Calculated properties

scalar-relativistic r²SCAN predicts that an isolated pair of neutral Sr and Re atoms (lowest electronic state found, the interaction energy over the bare nuclei's repulsion) (remark: not checked against measurements; lacks spin-orbit coupling, which matters here) has a screening function χ at an internuclear separation of 1.8 Å of 0.000238, a screening function χ at an internuclear separation of 2 Å of 7.66e-05, a screening function χ at an internuclear separation of 2.2 Å of 4.31e-06, a screening function χ at an internuclear separation of 2.4 Å of -2.91e-05 and a screening function χ at an internuclear separation of 2.6 Å of -3.86e-05. r2SCAN predicts that a Ga atom (with a share of the trapped electrons; neighbours O at 1.88, 1.94 and 1.95 Å; nearest metal Ga at 2.43 Å; 3.97 Å from the defect) at interstitial H (charge -1; as a hydroxyl; nearest metals Ga at 2.4 Å, Ga at 2.4 Å, Ga at 2.5 Å, Ga at 2.8 Å and Ga at 3.2 Å) in Ga2O3 with an amorphous structure (remark: not checked against measurements; a learned potential made the glass; metals trap two of the electrons, and in HSE06 such forms are almost never as stable as charge +1; includes a lasting rearrangement of the glass; without the cell's charged background, about 0.2 eV higher per unit of positive charge; with the core hole its sign may differ) has an initial-state contribution to the Ga 1s binding energy shift from the average over Ga atoms in the defect-free film of -0.46 eV and an initial-state Ga 1s core-level shift (CLS) from the same atom's binding energy in the pristine structure of -0.13 eV. CCSD(T)//ωB97X-D3(BJ) predicts that C2HF3⁺ formation from gas-phase CHF2CHF (e⁻ + CHF2CHF → C2HF3⁺ + H + 2e⁻) (parent molecule: 1,2,2-trifluoroethyl radical) (remark: not checked against measurements) has a 0 K thermochemical threshold energy of 11.90 eV. HSE06 predicts that Si2N2O/Si(001) interface with a nearby nitrogen vacancy (distance to interface 2 = 4.6 Å, in a-Si2N2O, Si coordination number 3) (remark: one site in one model; one charge is only metastable; this method missed its lab check) has an Et − Ev (+1/0), Si of 1.91 eV, an E_CBM(Si) − ε(+1/0) of -0.78 eV, a Fermi level above the amorphous Si2N2O VBM at which charge states +1 and 0 have equal formation energy of 3.53 eV, an energy from the +1/0 transition level up to the amorphous Si2N2O CBM of 1.48 eV, an Et − Ev (+1/-1), Si of 1.37 eV and an E_CBM(Si) − ε(+1/-1) of -0.25 eV. PBEsol + Boltzmann transport with a constant mean free path predicts that AuMg3 [P63cm] (DFT-r2SCAN optimised crystal structure) (remark: the same calculation in r2SCAN missed its lab check; a component's sign depends on the scattering that is assumed; may not be converged) has a weak-field ordinary Hall coefficient at 295 K with the magnetic field along the a axis of 1.47 ×10⁻¹⁰ m³/C, a low-field ordinary Hall coefficient RH at 295 K for B ∥ c of -0.424 ×10⁻¹⁰ m³/C and an ordinary Hall effect (OHE) coefficient averaged over orientations at 295 K (weak field, negative for electrons) of 0.836 ×10⁻¹⁰ m³/C. B3LYP-D4/C-PCM predicts that the second transition state in the aqueous cleavage of the Si-N bond of Si(NH2)2-NH in the ring Si(NH2)2NH(SiH2NH)2 (a cluster model of silicon nitride) by OH⁻ (3 further explicit waters, etchant at 1 mol/L, associative path; at this point: H transfer) has a Si–N_LG distance (LG: leaving group) of 1.763 Å and a magnitude of the imaginary wavenumber of 894 cm⁻¹. r2SCAN predicts that SiGe (space group F-43m) doped with 7.3×10²⁰ cm⁻³ Sb occupying 3.12% of the Ge sublattice (chemically ordered alloy, periodic neutral impurities, r2SCAN lattice of the undoped host) (remark: not checked against measurements) has a direction-averaged linear strain of the lattice at zero stress of 0.206 %, a dopant-induced linear strain normalized to dopant density of 2.82 Å³ and a computed energy gap change attributable purely to doping-induced lattice strain of 0.010 eV. PBE0-D3(BJ) predicts that the gas-phase reaction P(OtBu)3 → P(OtBu)2 + OtBu (remark: not checked against measurements) has a BDE at 298 K of 357.9 kJ/mol and a molar reaction entropy Δ_rS_m at 298 K and 1 bar of 211 J/(mol K). r²SCAN+rVV10 predicts that a slab model of the monoclinic HfO2 (011) surface (P21/c, free-standing, 8 cation layers) (double-sided H2O adsorption, 2 per side per 37 Å² cell) (remark: the same calculation in HSE06 missed its lab check; sensitive to the arrangement of H; the k-mesh can miss a band edge) has an ionization energy from the bulk VBM averaged over both surfaces of 6.78 eV. LAK + Landauer transport gives W solute at the Σ5 (310)[001] STGB in bcc Mo (on Mo sites, solute coverage 1.27 atoms/nm²) (remark: the same calculation in r2SCAN missed its lab check on pure metals' clean boundaries; the solute hardly binds there; the solute's site lies off the boundary plane; may not be converged) an added area-specific resistance vs. the undoped boundary of 0.007 fΩ m², a Sharvin-corrected specific resistance of 0.710 fΩ m², a ⟨R⟩, average electron reflection probability of 45.6 % and a Landauer conductance per unit area of 0.6430 ×10¹⁵ S/m². r²SCAN+rVV10 gives magnesium- and silicon-codoped wurtzite GaN, with 8.33% and 8.33% of cation sites occupied, respectively (stress-free, single Ga40Mg4Si4N48 special quasirandom structure, collective polarization reversal through the hexagonal-BN-like intermediate) a volume per cation site at the transition state of 21.78 Å³, a transition-state c/a ratio of 1.390 and a computed electronic band gap (at the transition state) of 1.98 eV. r²SCAN+rVV10//rev-vdW-DF2 gives the reaction Ni(acac)2* → Ni(acac)* + acac* on Al/Ni-terminated NiAl(110) precovered with 1.8 acac per nm² (1.64 nm² cell, acac: acetylacetonate) (remark: the same calculation in rev-vdW-DF2 missed its lab check on clean surfaces' barriers; DFT didn't follow the whole path; the clean surface's value is doubtful; it binds differently on the clean surface) a difference in gas-referenced transition-state energy between the covered and clean surfaces (covered − clean) of 0.97 eV. transition-state theory on optB88-vdW//r²SCAN+rVV10 predicts that RuO4 adsorbed on bare Pt(111) (1.07 nm² cell) (remark: not checked against measurements; a structure isn't fully relaxed; its electronic state is in doubt) has an Arrhenius desorption activation energy of the intact molecule at 250 °C of 1.74 eV, a log10(k_des/s⁻¹) for molecular desorption at 150 °C of -4.3, a log10(k_des/s⁻¹) for molecular desorption at 250 °C of -0.4, a log10(k_des/s⁻¹) for molecular desorption at 350 °C of 2.3 and a log10(k_des/s⁻¹) for molecular desorption at 450 °C of 4.2. optB88-vdW//r²SCAN+rVV10 predicts that the reaction O-H* + butanal → O-(butanal·H)* on amorphous Al2O3 with 7.2 OH/nm² (simulation cell cross-section 1.11 nm²) (remark: not checked against measurements; includes a surface proton's move; one patch of a glass that a learned potential made; other bonds change too; the slab has a lower form) has a final-state energy with products adsorbed, relative to reactants at infinite separation of -0.28 eV. ωB97X-D3(BJ) gives gaseous ScH(OMe)2⁺ (doublet, cation of: hydridodimethoxoscandium) a Hirshfeld partial charge on scandium of 1.07 e, a Hirshfeld charge of the lone H atom attached to the central Sc atom of 0.17 e, a net Hirshfeld charge per methoxo group of -0.12 e, an unpaired spin population on scandium from Hirshfeld analysis of 0.18, a Hirshfeld Nα − Nβ for the terminal H on the central Sc of 0.82 and a Hirshfeld spin population on each methoxy ligand of 0. ωB97X-D3(BJ) predicts that gaseous In(SiCl3)Cl2 (name: dichloro(trichlorosilyl)indium) has a ZPE correction of 0.234 eV, a min. harmonic vib. freq. of 10 cm⁻¹ and a highest vibrational frequency in the harmonic approximation of 615 cm⁻¹.